Simulation summary

Compound  Symmetry  Case  Theory  Remark  Result
Ga4N2AsP  Pm  1 + 1 superlattice  r²SCAN  -  density of states within about 0.4 eV of the Fermi level 0.048 states/eV per atom
Mg2Cu2SnSb  P-4m2  1 + 1 superlattice  r²SCAN  -  density of states within about 0.4 eV of the Fermi level 0.241 states/eV per atom
hafnium vanadium oxide (HfVO4)  I-4m2, #119  -  PBE  doubtful  density of states within about 0.4 eV of the Fermi level 0.434 states/eV per atom; spin polarisation near the Fermi level 96.72 %
intermetallic TiRuRhCo  Pmmm, #47  -  PBEsol  -  density of states within about 0.4 eV of the Fermi level 1.153 states/eV per atom